Computed values

PdS6F2 [C2/m] / r2SCAN+rVV10 / lowest zone-center optical phonon frequency (negative if imaginary): 61.32 cm⁻¹
La4S2TeSeH4 [C2/m] / mBEEF / volume per atom: 19.8 A^3/atom
Cu2SnS3 [Imm2], at 6 GPa / HSE06 / lowest zone-center optical phonon frequency (negative if imaginary): 57.54 cm⁻¹
Cu2CdSiSeTe3 [Cm] / PET-MAD-S 1.6 (machine-learned potential) / lowest zone-center optical phonon frequency (negative if imaginary): 45.99 cm⁻¹